Calculated properties

F at the Σ = 9 (221)[1-10] symmetric tilt grain boundary in fcc Ir, areal solute density 1.13 atoms/nm²; RPBE (remark: the same calculation in r2SCAN missed its lab check); impurity segregation energy at its preferred segregation site, relative to its preferred site in bulk iridium (negative if bound) -1.66 eV
lateral H diffusion within the coincidence-lattice interface of Ir(111) on N-terminated TiN(111), surface cell ratio 16:13, misorientation 13.9°, ε1 = 0.8% and ε2 = 0.8% in TiN; r²SCAN (remark: this method missed its lab check; an idealized interface); segregation energy relative to the most stable site in bulk Ir (negative = favourable) -1.16 eV